DFT (r2SCAN) predicts that an In atom (bonded to 5 O and 1 H; to 5 O without the defect; 1.96 Å from the defect) at interstitial H (charge -1; as H on metal; nearest metals Zn at 1.7 Å, In at 2.0 Å, In at 2.8 Å, In at 3.0 Å and Zn at 3.1 Å) in amorphous InGaZnO_x (In/Ga/Zn molar ratio 5/1/6) (remark: such values missed their lab check, which had only other elements; a learned potential made the glass; usually not the lowest form at this charge) has a QCC C_Q for In-115 of 192 MHz and a quadrupolar asymmetry parameter η$_Q$ of 0.60.
PBEsol on HSE06 geometries predicts that Zn at the Ga position (Zn$_{Ga}$) in beta-Ga$_2$O$_3$ in C2/m (charge +1, spin 1, on the Ga site with 4 O at a mean 1.84 Å, about Cs symmetry, nucleus: Ga with 6 O at 1.93 to 2.09 Å, 3.36 Å from the atom with the most spin, mean of 2 alike) (remark: the isotropic part lacks core polarization) has an isotropic hf interaction constant a of ⁶⁹Ga of -10.8 MHz and a b(⁶⁹Ga) (axial hf term, A∥ = a + 2b) of 0.17 MHz.
DFT-LDA gives perovskite-phase LaAlO$_3$ ((001) film at +1% biaxial strain, space group Imma, pseudocubic axes a ≤ b) (remark: not checked against measurements) an a of 3.786 Å, a unit-cell dimension b of 3.786 Å, a cell length c of 3.715 Å, a volume per formula unit of 53.25 Å3 and an average cation–anion–cation bond angle between linked octahedra of 168.7 °.
hybrid DFT (HSE06) gives Au on Hf's site in monoclinic HfO2 in P21/c (net spin 1 μB at charge -2 and 0 μB at charge -3) (remark: it has rearranged away from the named sites; the carrier changes its orbital on the way; one vibration describes it poorly; the host also self-traps holes; from an extrapolated curve; such barriers missed their lab check, and real ones can be far lower) a ΔE$_b$ for hole capture, q = -3 (classical, from potential energy curves along the configuration coordinate) of 0.14 eV.
ωB97M(2)//PBE0-D3(BJ) gives the gas-phase reaction NbBr5 → NbBr4 + Br (remark: not checked against measurements) a bond strength as the dissociation enthalpy at T = 298 K of 212.9 kJ mol⁻¹.
scalar-relativistic Hartree-Fock predicts that an isolated K⁰–Tc⁰ atom pair (lowest state found, head-on (180° c.m. scattering), c.m. energies) (remark: not checked against measurements) has a r$_{min}$ at 3000 eV of 0.3887 Å.
RPBE-D3//r²SCAN+rVV10 predicts that GaF$_3$ adsorbed on the hydroxylated (0001) surface of α-Al$_2$O$_3$, with 15.3 bridging OH groups per nm² (molecular adsorption, coverage 0.73 nm⁻²) (remark: not checked against measurements) has a binding energy to the surface (negative if bound) of -2.22 eV.
DFT (r2SCAN) predicts that Ta at the coincidence boundary between Mo (110) and TiN (001) (solute at its lowest-energy site, one per 0.84 nm², with TiN strained -1.9% and -4.1% to fit a 12:10 surface-cell match at 26.2° rotation) (remark: an idealized interface, with no sites tried inside the TiN) has a shortest Ta-N distance from the solute of 2.22 Å, a shortest Ta-Mo distance from the solute of 2.60 Å, a shortest Ta-Ti distance from the solute of 2.84 Å, a Bader charge of the Ta solute of 0.68 e and a Voronoi volume of the Ta solute of 17.1 Å3.
r²SCAN+rVV10 in VASP predicts that acetic acid adsorbed on Mo(110), with half a layer of O in threefold hollows (2×1) (molecular adsorption, coverage 0.89 nm⁻²) (remark: not checked against measurements) has a binding energy to the surface (negative if bound) of -1.48 eV.
harmonic transition-state theory on r²SCAN+rVV10//rev-vdW-DF2 gives the decomposition of surface-bound CH$_3$OH to surface-bound CH$_2$OH and hydrogen adatom on Ir(211) (remark: the same calculation in rev-vdW-DF2 missed its lab check on barriers) a log10(k$_f$/s⁻¹) at 200 °C of 9.4, a log10(k$_f$/s⁻¹) at 300 °C of 9.9, a log10(k$_f$/s⁻¹) at 400 °C of 10.3, a common logarithm of the rate constant of the back reaction in s⁻¹ per site, at 300 °C and unit coverages of 1.8 and a base-10 logarithm of the reactive sticking coefficient at 300 °C of 0.0.
r²SCAN+rVV10//rev-vdW-DF2 predicts that the dissociation of adsorbed ScCl$_3$ into adsorbed ScCl$_2$ and Cl on Al/Sc-terminated Al$_3$Sc(111) with 16.4 preadsorbed Al atoms per nm² (slab cell with a surface area of 1.16 nm²) (remark: the same calculation in rev-vdW-DF2 missed its lab check on clean surfaces' barriers; the surface itself rearranges; the barrier may be too high, as the path starts above the reactants' lowest state; the layer rearranges into a lower form than its reference) has a barrier height from the adsorbed reactant to the transition state of 0.97 eV.
rev-vdW-DF2 with HSE06 band edges gives Ta on Bi's site in BiSbTe3 in P2/m (an ordered alloy, with the pure elements as reservoirs) (remark: an unsure finite-size correction; not checked against measurements) a defect formation energy E^f for a mid-gap Fermi level of 0.69 eV and a thermodynamically stable charge state at E$_F$ = E$_{VBM}$ + E$_g$/2 of 2 e.
DFT-LDA gives wurtzite GaN with Ca on 16.7% of the cation sites and Hf on 16.7% of the cation sites ((0001) film at -2% biaxial strain, one quasi-random Ga32Ca8Hf8N48 cell) (remark: not checked against measurements) a static dielectric tensor component ε$_{11}$ = ε$_{22}$ at constant strain (3 ∥ c) of 11.14 and a static dielectric constant along c at fixed strain of 12.77.
optB88-vdW//rev-vdW-DF2 gives the reaction Ni(tmeda)Cl2* + Al(N(CH3)2)2* → Ni(tmeda)Cl* + Al(N(CH3)2)2Cl* on Al/Ni-terminated NiAl(110) (tmeda: tetramethylethylenediamine) (remark: this method puts whole depositions too far uphill) a reaction energy at infinite separation of the adsorbed species of -1.74 eV.
ωB97M-V//r²SCAN+rVV10 predicts that the reaction H* + H* → H2(g) (recombinative desorption) at two neighbouring top atoms (Ga-H and Ga-H) on H-covered GaN(0001), with one Si atom in the nearest like top site that isn't bonded to the site (H on three top atoms in four, 1.05 nm² cell) (remark: not checked against measurements) has a surface reaction energy excluding product desorption of 2.10 eV.
PBEsol on r²SCAN+rVV10 geometries predicts that substitutional La on the Hf site with a paired O vacancy at the 180° domain boundary on the (010) plane in polar Pca2₁ HfO$_2$ (wall propagation by O passage through the cation plane, tetragonal mode flipped with zero polar-layer shift (local Pbca stacking), total defect charge +1, sites (0, 0, 0) and (-0.25, -0.25, -0.25) of the nonpolar prototype cell, 3-fold O site, areal pair density 1/(53 Å²)) (remark: not checked against measurements; the defect changes its form as the wall passes; a layer can be half reversed, so the wall's places are only nominal; uncorrected for its images' field, which can attract the wall) has an activation energy of the single wall step that crosses the defect, taken in the easier direction of 0.661 eV, an E$_b$ (wall step through the defect, harder direction) of 1.728 eV, an E$_a$ for domain-wall motion past the defect (overall, easy direction) of 0.908 eV and an E$_a$ for domain-wall motion past the defect (overall, hard direction) of 1.955 eV.
DFT (r2SCAN) predicts that the B-O pair (B$_{Si}$–O$_{N}$) in sinoite (Si$_2$N$_2$O) (net charge 0 e) has a N Bader charge (mean of 2 atoms, 2.9 Å from defect centre) of -2.30 e, a q$_{Bader}$(Si) for one atom 2.9 Å from the defect center of 3.12 e, a q$_{Bader}$(Si) for one atom 3.4 Å from the defect center of 3.12 e, a q$_{Bader}$(O) for one atom 3.4 Å from the defect center of -1.64 e, a Si Bader charge (mean of 2 atoms, 3.5 Å from defect centre) of 3.12 e and a N Bader charge (mean of 2 atoms, 3.6 Å from defect centre) of -2.31 e.
DFT (r2SCAN) predicts that Zr on C's site in 3C-SiC in F-43m has a minimum Zr–C interatomic distance in charge state +1 of 2.33 Å, a Zr off-site displacement, q = +1 of 0.97 Å, a minimum Zr–Si interatomic distance in charge state 0 of 2.33 Å and a Zr off-site displacement, q = 0 of 0.99 Å.
r²SCAN-D4//PBE0-D3(BJ) predicts that the gas-phase reaction AlMe2(NiPr2) → AlMe2 + NiPr2 (remark: not checked against measurements) has a bond strength as the dissociation enthalpy at T = 298 K of 357.0 kJ mol⁻¹.
rev-vdW-DF2//r²SCAN+rVV10 predicts that HfCl$_4$ on hydroxylated w-ZnO(0001) with 5.6 bridge-bonded OH per nm² (molecular adsorption, coverage 0.92 nm⁻²) (remark: not checked against measurements; the slab has an unscreened polarization field; a bond of the surface opens) has a binding energy to the surface (negative if bound) of -3.35 eV.
optB88-vdW//rev-vdW-DF2 predicts that the elementary step RuO$_2$* → RuO* + O* on C-covered Ru(0001) with 3.9 preadsorbed C atoms per nm² (slab cell with a surface area of 1.02 nm²) (remark: this method puts whole depositions too far uphill; the layer rearranges into a higher form than its reference, and a lower one may exist; the search may have missed a lower arrangement of the layer) has a reaction energy at infinite separation of the adsorbed species of -0.05 eV.
r²SCAN-D4//ωB97X-D3(BJ) predicts that the gas-phase dissociative ionization e⁻ + WCl5(PMe3) → WCl4(PMe3)⁺ + Cl + 2 e⁻ (remark: not checked against measurements) has a reaction threshold energy from thermochemistry at 0 K of 10.02 eV.
rev-vdW-DF2 gives one titanium atom replacing a host atom in the outermost atomic plane of the stepped (211) face of rhodium a perpendicular height of titanium measured from the outermost atoms of the clean surface of -0.05 Å, an off-site relaxation distance of titanium of 0.11 Å, a nearest-neighbor Ti–Rh distance of 2.50 Å, a partial charge on Ti from Bader analysis of 1.26 e and a max. host atom displacement of 0.05 Å.
r²SCAN+rVV10 predicts that a C atom (bonded to 3 H and N; one of 6 alike) of gaseous tris(dimethylamido)antimony (Sb(NMe2)3) (isolated-molecule calculation) has a shortest C–H bond of 1.09 Å, a longest C–H bond length of 1.10 Å and an internuclear distance of the carbon-nitrogen bond of 1.45 Å.
hybrid DFT (HSE06) predicts that Ga on Si's site next to In on Si's site in diamond cubic Si in Fd-3m (charge -1, spin 1/2, about C3v symmetry, nucleus: Si with 4 Si at 2.35 to 2.36 Å, 3.65 Å from the atom with the most spin, mean of 3 alike) (remark: the isotropic part lacks core polarization) has a ²⁹Si principal hyperfine coupling constant (smallest in magnitude) of -20.2 MHz, a ²⁹Si principal hyperfine coupling constant (intermediate in magnitude) of -21.0 MHz and a ²⁹Si A-tensor eigenvalue of greatest magnitude of -32.2 MHz.
TASK on r²SCAN geometries gives InAs (F-43m) with Ge on 3.12% of the In sites (5.6×10²⁰ cm⁻³) (periodic array of neutral dopants, at the undoped r2SCAN+rVV10 lattice, no spin-orbit coupling) (remark: not checked against measurements; the sampled k-points may miss some valleys) a Fermi level referenced to the CBM in the charged, jellium-compensated undoped cell with as many conduction electrons of 1.258 eV.
DFT (r2SCAN) predicts that a Zn atom (bonded to 4 O; 3.50 Å from the defect) at interstitial H (charge +1; as a hydroxyl; nearest metals Zn at 2.5 Å, Zn at 2.6 Å, Zn at 2.6 Å, In at 2.7 Å and In at 3.2 Å) in low-density a-InGaZnO$_4$ (ρ = 5.24 g/cm³) (remark: not checked against measurements; a learned potential made the glass; includes a lasting rearrangement of the glass; without the cell's charged background, about 0.2 eV higher per unit of positive charge; with the core hole its sign may differ) has an initial-state Zn 1s binding energy relative to the average for zinc in the defect-free film of 0.14 eV and an initial-state Zn 1s core-level shift (CLS) from the same atom's binding energy in the pristine structure of 0.07 eV.
HSE06-D3//r²SCAN+rVV10 gives Si(OEt)4 adsorbed on bare InP(110) (molecular adsorption, coverage 0.68 nm⁻²) (remark: the same calculation in r2SCAN+rVV10 missed its lab check) a binding energy to the surface (negative if bound) of -1.58 eV.
DFT (r2SCAN) gives a free-standing (111) nanofilm (thickness 0.62 nm) of nickel silicide (NiSi$_2$) in Fm$\bar{3}$m (6-atomic-layer slab, both surfaces Si-terminated, unrelaxed spacing of 0.78 Å to the subsurface Ni layer, ordered F adlayer (8 atoms/nm²) on the top surface, T = 300 K, transport along [10$\bar{1}$]) (remark: not checked against measurements; for the clean film: a slightly lower magnetic state may exist) a ballistic conductance normalized to the clean-film value in the same crystallographic direction of 1.11.
scalar-relativistic ωB97M-V gives an isolated Ne⁰–Hf⁰ atom pair (lowest-energy electronic solution found, vs. two non-interacting atoms) (remark: not checked against measurements; lacks spin-orbit coupling, which matters here) an interatomic potential at 1.4 Å of 13.47 eV, an interatomic potential at 1.5 Å of 8.784 eV, an interatomic potential at 1.6 Å of 5.822 eV, an interatomic potential at 1.8 Å of 2.674 eV, an interatomic potential at 2 Å of 1.316 eV and an interatomic potential at 2.2 Å of 0.733 eV.
r²SCAN+rVV10 with HSE06 band edges predicts that interstitial Ti in As2Se3 in C2/m (in the growth that favours it most, with chemical potentials relative to the elements of -3.52 eV for Ti) (remark: a lower state may be missing; not checked against measurements) has a defect formation energy at the valence band maximum (q = +1) of 1.76 eV, a defect formation energy at the valence band maximum (q = 0) of 2.46 eV and a defect formation energy at the valence band maximum (q = -1) of 3.30 eV.
r²SCAN ΔSCF gives the metal atom (of those within 4 Å) whose 1s level changes most at an O vacancy (charge +2) in amorphous In-Ga-Zn oxide (In:Ga:Zn = 1:1:2) (remark: not checked against measurements; a learned potential made the glass; without the cell's charged background, about 0.2 eV higher per unit of positive charge; most sites include a lasting rearrangement of the glass) a ΔE$_B$(In 3d) relative to the In average in the defect-free film (mean of 6 sites where the atom is In) of 0.13 eV, a min. ΔBE(In 3d) (6 In sites, vs. mean In BE of the defect-free film) of -0.47 eV and an In 3d core-level binding energy shift relative to the In average in the defect-free film (maximum over 6 sites where the atom is In) of 0.45 eV.